Calculated properties

formula & symmetry & case & functional & remark & result \\
\hline
MgNbPd6 & P4/mmm & neutral vacant magnesium site, 32 atoms/cell & HISS & - & DOS near EF (about ±0.4 eV) 0.317 states/eV per atom \\
LuScCu2O2Se2 & P4mm & neutral vacant lutetium site, 32-atom cell, μi = μi(pure element) & PET-OMAD-S (machine-learned potential) & - & formation energy E_f 6.28 eV \\
Ti5IrGa2(100) surface & I4/mmm & d_slab = 6.8 Å & HSE & doubtful: it includes the strain energy of another functional's geometry & surface formation energy 1.98 J/m² \\
Ti4GaC2S(11-20) surface & P-6m2 & d_slab = 7.8 Å & HSE & - & work function 3.22 eV \\
V6Mo2Mn(001) surface & C2/m & d_slab = 12.6 Å & DFT-LDA & doubtful: it includes the strain energy of another functional's geometry & surface formation energy 3.51 J/m² \\
galena (PbS) & - & iridium dopant on a lead site, 3.7% Ir doping & r²SCAN & - & lattice constant a 5.943 angstrom; ⟨dNN⟩ (dopant site, 6-fold coordination) 2.457 angstrom; relative change in mean atomic volume -1.581 % \\
HfCrPt6 & P4/mmm & neutral vacant platinum site (next to 2 Cr, 2 Hf and 8 Pt), 32-atom cell, μi = μi(pure element) & r²SCAN & - & formation energy E_f 1.92 eV \\
Ca2Pd6Sb3 & P-62m & (10-10) surface, 6.6 Å film & GGA-PBEsol & - & work function 3.84 eV \\
Au6CuIn2(110) surface & P42/mnm & d_slab = 12.5 Å & BEEF-vdW & - & work function 4.90 eV \\
NaMgIrH6 & F-43m & calcium dopant on a magnesium site, site fraction 1/4 & GGA-PBEsol & - & theoretical widest DOS gap near the Fermi level EF 3.305 eV; theoretical highest occupied to lowest unoccupied eigenvalue gap 3.305 eV \\
CaAu2In2(100) surface & I4/mmm & d_slab = 8.6 Å & r²SCAN & - & surface formation energy 0.73 J/m² \\
Sr2AuZn3 & Fmmm & neutral Sr interstitial, 36-atom cell & r²SCAN & - & largest displacement of a host atom 1.462 angstrom \\
VNbO4 & C2/m & - & GGA-PBEsol & - & magnetization M 0.33 μB per atom \\
SrAu2SiSe4(100) surface & I222 & d_slab = 9.8 Å & GGA-PBEsol & - & theoretical minimum direct band gap 1.359 eV \\
Ta2NbVO10 & Amm2 & Ti substituting for Ta (site 1 of 2), 1 in 4 & HSE & - & theoretical widest DOS gap near the Fermi level EF 2.636 eV; theoretical highest occupied to lowest unoccupied eigenvalue gap 0.000 eV; total magnetization of the cell 1 Bohr magnetons; maximum site-projected spin moment 0.156 Bohr magnetons \\
ScAgF4(110) surface & P21/c & d_slab = 9.7 Å & r²SCAN & - & VBM depth below vacuum 6.83 eV \\
Ba4Sn2SiGe9 & Cm & - & HSE & - & DOS near EF (about ±0.4 eV) 0.342 states/eV per atom \\
SrAuSn2 & Cmcm & - & BLYP & doubtful & DOS near EF (about ±0.2 eV) 0.321 states/eV per atom \\
Co2Al3 & I4/mmm & - & DFT-LDA & - & DOS near EF (about ±0.2 eV) 0.465 states/eV per atom; near-EF spin polarization -0.98 %; maximum site-projected spin moment 0.515 Bohr magnetons \\
SnSi2N4 & Cc & neutral Li interstitial, 28-atom cell, from the pure elements & GGA-PBEsol & - & formation energy E_f 1.29 eV \\
Zr2Ti2CrN5(110) surface & I4/mmm & d_slab = 8.7 Å & GGA-PBEsol & - & DOS near EF (about ±0.2 eV) 0.395 states/eV per atom; near-EF spin polarization -4.92 %; maximum site-projected spin moment 2.822 Bohr magnetons \\
Li2CdCoN2 & Cm & - & GGA-PBEsol & doubtful: a reported test of magnetic order or of stability may not show what is said of it & Hill shear modulus 31.22 GPa; Hill-averaged Young's modulus 82.37 GPa \\
PbGe2Br6 & R-3m & neutral vacant germanium site, 36-atom cell, μi = μi(pure element) & DFT-LDA & doubtful: it includes the strain energy of another functional's geometry & formation energy E_f 2.82 eV \\
Hf2Zr2S7Te & Pm & Cl substituting for S (site 3 of 7), 1 in 14 & HSE06+D3(BJ) & - & DOS near EF (about ±0.4 eV) 0.234 states/eV per atom \\
Ti2SiSb3 & P-4m2 & - & rMS-RPBEl & - & DOS near EF (about ±0.4 eV) 0.396 states/eV per atom \\
theta-Al2Cu & I4/mcm & - & WC & - & DOS near EF (about ±0.4 eV) 0.337 states/eV per atom \\
Pt5Cu4 & P1 & Au substituting for Cu (site 1 of 4), 1 in 16 & WC & doubtful: it includes the strain energy of another functional's geometry & substitution energy 0.41 eV \\
WMo2Ge6 & Fmmm & - & GGA-PBEsol & - & cell volume per atom 14.8 A^3/atom \\
SrPdAl3(100) surface & I4mm & d_slab = 8.7 Å & optB88-vdW & - & work function 3.89 eV \\
Al6As5Sb & Pmm2 & neutral Al vacancy (site 2 of 4), 48-atom cell, from the pure elements & HSE & doubtful: it includes the strain energy of another functional's geometry & formation energy E_f 5.17 eV \\
SrPb3Ba2B2N6 & I4mm & - & GGA-PBEsol & - & lowest photon energy hν with α ≥ 10 μm⁻¹ 1.747 eV; reflectance R at λ = 589 nm 36.40 %; real refractive index (589 nm) 3.800; extinction coefficient κ (λ = 589 nm) 0.926; real refractive index (193 nm) 1.580; extinction coefficient κ (λ = 193 nm) 1.143 \\
MnCo2Ge & P4/mmm & - & PBEsol+DMFT & - & highest long-lived on-site d-electron moment in the paramagnetic (PM) phase 3.410 Bohr magnetons; largest instantaneous d-shell magnetic moment 3.587 Bohr magnetons \\